Simulation summary

crystal & symmetry & system & theory & remark & result \\
\hline
amorphous In-Zn oxide (In:Zn = 1:2) & - & Zn atom (bonded to 4 O; 3.23 Å from the defect) at interstitial H (charge -1; as a hydroxyl; nearest metals Zn at 2.5 Å, Zn at 2.5 Å, In at 2.7 Å, In at 2.9 Å and Zn at 3.0 Å) & LAK on r2SCAN geometries & such values missed their lab check; a learned potential made the glass; it may ionize in a larger cell; metals trap two of the electrons, and in HSE06 such forms are almost never as stable as charge +1; includes a lasting rearrangement of the glass & quadrupole coupling C_Q of ⁶⁷Zn -31.0 MHz \\
wurtzite gallium nitride & - & Li–O complex (Li$_{Ga}$–O$_{N}$), spin-1/2 center with charge 0, near-Cs symmetry & r2SCAN on HSE06 geometries & - & net spin on all the Ga atoms -0.03 electrons; net spin on all the Li atoms 0.02 electrons; net spin on all the N atoms 1.00 electrons; net spin on all the O atoms 0.00 electrons \\
adsorbate-free Rh (111) facet & - & Pt atom (bonded to 4 C, and to 3 Rh of the surface) of intact adsorbed Pt(MeCp)Me3, 1.01 nm⁻² coverage & r2SCAN ΔSCF on r2SCAN+rVV10 geometries & its lab check passed, but had no case like this; partly dissociated, with a bond stretched by over 18%; its calibration, in a metal, may not carry over; less sure for a transition metal in a compound & core-level Pt 4f7/2 binding energy (from the Fermi level, calibrated to one measured line) 72.54 eV \\
amorphous In-Ga-Zn-O (In:Ga:Zn = 2:1:3) & - & O atom (bonded to 4 Zn at 1.86 to 2.14 Å), pristine, quenched model 3 & r2SCAN meta-GGA & such values missed their lab check; a learned potential made the glass & quadrupole coupling C_Q of ¹⁷O 2.38 MHz; field-gradient asymmetry η 0.77 \\
elementary step CH$_2$NHC* → CHNHC* + H* at the Co/Si-terminated (110) surface of CoSi$_2$ & - & - & optB88-vdW//rev-vdW-DF2 & the same calculation in rev-vdW-DF2 missed its lab check & activation barrier from the adsorbed reactant 0.63 eV \\
As$_2$Se$_3$ in non-crystalline form & - & reaction As-Se + HF → As-F + H-Se of one molecule with one As-Se bond, scission of a representative 2.4 Å bond, with 3 Se around the attacked arsenic and 2 As subtending 100° at the leaving selenium & r2SCAN on r2SCAN+rVV10 geometries & the same calculation in r2SCAN+rVV10 missed its lab check on reaction energies; a learned potential made the glass & reaction energy (from the free gas and the empty glass, negative if favourable) 0.55 eV \\
amorphous In-Ga-Zn-O (In:Ga:Zn = 1:1:2) & - & In atom (with a share of the trapped electrons; neighbours O at 2.23, 2.23 and 2.33 Å; nearest metal Zn at 2.84 Å; 2.91 Å from the defect) at interstitial H (charge -1; as a hydroxyl; nearest metals Ga at 2.3 Å, Ga at 2.4 Å, In at 2.8 Å, In at 2.8 Å and Zn at 2.9 Å) & r2SCAN ΔSCF & not checked against measurements; a learned potential made the glass; it may ionize in a larger cell; metals trap two of the electrons, and in HSE06 such forms are almost never as stable as charge +1; includes a lasting rearrangement of the glass; without the cell's charged background, about 0.2 eV higher per unit of positive charge & core-level In 3d binding-energy shift (relative to its element's mean in the defect-free film) -0.28 eV \\
gaseous TeMe(NiPr2) & - & name: (diisopropylamido)(methyl)tellurium & ωB97M-V//ωB97X-D3(BJ) & - & Te 5p share of the extra electron's orbital in the fragmented anion 95 %; root-mean-square radius of the extra electron's orbital in the fragmented anion 1.8 Å \\
Mo(C$_6$H$_6$)* ⟶ Mo* + C$_6$H$_6$* dissociation on the Si-terminated (110) facet of Mo$_5$Si$_3$ & - & - & r2SCAN+rVV10//rev-vdW-DF2 & the same calculation in rev-vdW-DF2 missed its lab check; only an estimate, as no saddle converged & activation barrier from the adsorbed reactant 2.65 eV \\
NbSi2 & P6222 & Ga migration by the vacancy mechanism, on Si's site, paired with a vacancy of Si, rich limits set by the pure elements or spontaneous vacancies, ignoring other compounds & optB86b-vdW on r2SCAN geometries & the same calculation in r2SCAN missed its lab check; diffusion in real samples may be far faster & activation energy of diffusion with equilibrium vacancies (Nb-rich) 2.33 eV; activation energy of diffusion with equilibrium vacancies (Si-rich) 3.13 eV \\
Si vacancy defect near the (001) Si/HfSiO$_4$ interface & - & 3.1 Å beneath the top (001) surface of Si in contact with HfSiO$_4$, interface 1 & HISS & one site in one model; one charge is only metastable; includes a wider rearrangement of the stack; the defect moves or rebonds away from this site; the same calculation in HSE06 missed its lab check & transition level above valence band of Si (0/-1) 1.70 eV \\
aqueous oxidation of the Si-Si bond of SiH-Si under the dimer of a nine-atom cage cut from Si(100) and capped with H (a cluster model of silicon) by peracetic acid & - & multistep oxidation in 1 M etchant with 3 extra explicit solvent waters & LC-ωPBE-D3(BJ)/SMD//B3LYP-D4 & this method missed its lab check & Gibbs energy barrier at 25 °C (largest rise from the reactants or any minimum reached first) 128.9 kJ/mol; log10 of the Eyring rate per bond in s⁻¹ (25 °C, 1 mol/L of etchant) -9.8 \\
hydroxylated monoclinic ZrO2(-111), with 4.5 bridging OH per nm² & - & N atom (in C4H13HfN2O; bonded to 2 C and Hf, and to Zr of the surface) of the adsorbed product of the step O-Hf(NMe2)3* + H2O → O-Hf(NMe2)2(OH)* + HNMe2 (earlier: Hf(NMe2)4 binds at O-H and loses NMe2 as HNMe2), coverage 0.75 per nm² & r2SCAN ΔSCF on r2SCAN+rVV10 geometries & not checked against measurements; the product may have lower forms & core-level N 1s binding-energy shift (relative to N bonded to 2 C and Hf in gaseous Hf(NMe2)4) -0.31 eV; initial-state part of the N 1s shift (relative to N bonded to 2 C and Hf in gaseous Hf(NMe2)4) 0.74 eV; final-state (screening) part of the N 1s shift (relative to N bonded to 2 C and Hf in gaseous Hf(NMe2)4) -1.05 eV \\
MoO$_2$F$_2$ on CO-precovered Mo(110) (10.7 CO/nm²) & - & supercell area of 1.12 nm² & r2SCAN+rVV10//rev-vdW-DF2 & the same calculation in rev-vdW-DF2 missed its lab check on clean surfaces; it may split as it lands & change in adsorption energy from the clean surface (positive if weaker) 1.36 eV \\
amorphous In-Ga oxide (In:Ga = 2:1) & - & O atom (bonded to 3 In and 1 Ga; 3.68 Å from the defect) at interstitial H (charge -1; as a hydroxyl; nearest metals Ga at 2.4 Å, In at 2.5 Å, In at 2.7 Å, In at 2.9 Å and In at 3.0 Å) & LAK on r2SCAN geometries & such values missed their lab check; a learned potential made the glass; the structure isn't a minimum in HSE06; it may ionize in a larger cell; metals trap two of the electrons, and in HSE06 such forms are almost never as stable as charge +1 & quadrupole coupling C_Q of ¹⁷O 1.88 MHz \\
amorphous In-Ga-Zn-O (In:Ga:Zn = 1:2:1) & - & In atom (bonded to 5 O at 2.07 to 2.39 Å), pristine, quenched model 6 & r2SCAN meta-GGA & such values missed their lab check, which had only other elements; a learned potential made the glass & quadrupole coupling C_Q of ¹¹⁵In 185 MHz; field-gradient asymmetry η 0.68 \\
SrF$_2$ (111) surface & - & reaction Sr(CF3COO)2* → Sr vacancy + Sr(CF3COO)2(g) at a top Sr atom (originally bonded to 7 F), 1.29 nm² supercell & ωB97M-V//r2SCAN+rVV10 & not checked against measurements & desorption energy of the etch product 6.05 eV \\
reaction AlH2(MeCp)* → AlH2* + (MeCp)* on Al-terminated D023-ZrAl3(110) & - & - & optB88-vdW//rev-vdW-DF2 & this method puts whole depositions too far uphill & reaction energy (each species adsorbed separately) 0.43 eV \\
transition state of the gas-phase abstraction TaH3Cp2 + CH3 → TaH2Cp2 + CH4 & - & on the S = 1/2 spin surface & ωB97X-D3(BJ) & - & Ta-H distance (breaking bond) 1.78 Å; Ta-H Mayer bond order (breaking bond) 0.79; C-H distance (forming bond) 1.96 Å; C-H Mayer bond order (forming bond) 0.10 \\
O_i near the a-Al$_2$O$_3$/a-In$_3$GaZn$_2$O$_8$ interface & - & layer: amorphous Al$_2$O$_3$, distance from interface 1: 5.6 Å, bonded atoms: 1 Al + 1 O (charge 0), 3 Al (charge -2) & HSE06 hybrid DFT & one site in one model & net spin moment (charge state -2) 0.00 μB; length of the O atom's shortest bond, to Al (charge state -2) 1.794 Å; intrinsic atomic orbital (IAO) charge of the O atom (charge state -2) -0.92 e \\
Si(100)-(2×1), with one Br on each dimer atom, after replacing 6.8 Br per nm² by F & - & 1.18 nm² cell & r2SCAN+rVV10 & from a provisional projection & mean ICOHP of the intact back bonds to Si before the modification (surface Si bonded to 1 F of the added atoms) -5.28 eV; mean ICOHP of the intact back bonds to Si after the modification (surface Si bonded to 1 F of the added atoms) -5.50 eV \\
adsorbate-free Ta (110) facet & - & Hf atom (in Cl3Hf; bonded to 3 Cl, and to 3 Ta of the surface) of the adsorbed product of the step HfCl4 → HfCl3* + Cl*, 0.81 nm⁻² coverage & r2SCAN+rVV10 & the product may have lower forms & shortest bond length Hf-Cl 2.33 Å; longest bond length Hf-Cl 2.59 Å; shortest bond length Hf-Ta (to the surface) 2.88 Å; longest bond length Hf-Ta (to the surface) 3.03 Å; height above the adsorbate-free surface's top heavy atom 2.3 Å \\
C2* decomposition to 2 C* over Ti$_5$Si$_3$(0001) with mixed Si–Ti termination & - & - & harmonic transition-state theory on rev-vdW-DF2 & this method missed its lab check on barriers; the program warned about an electronic state; an adsorbed atom has sunk below the surface & log10 of the forward rate constant in s⁻¹ (200 °C) 9.4; log10 of the forward rate constant in s⁻¹ (300 °C) 10.1; log10 of the forward rate constant in s⁻¹ (400 °C) 10.5; log10 of the backward rate constant in s⁻¹ (300 °C, per site at unit coverages) -21.8 \\
hcp Ru (11-21)[1-100] symmetric tilt grain boundary containing Ge & - & Γ = 1/0.84 atoms/nm² & RPBE & only its sign in r2SCAN was checked against measurements & Rice-Wang change in the work of separation per solute atom (negative if embrittling) (solute at its most stable site on either fracture surface) -1.70 eV \\